Formula; Case; Functional; Isotropic ¹³C hyperfine coupling constant [MHz]; b(¹³C) (where A∥ = a + 2b) [MHz]; Voronoi atomic spin population ρ [electrons]
4H-SiC; Pd substituting for Si, 4H polytype, charge +1, spin 1/2, on the hexagonal site of Si, about C3v symmetry, nucleus: C with 3 Si at 1.86 Å and 1 Pd at 2.09 Å, with the most spin; PBEsol on HSE06 geometries; 36.9; 26.3; 0.284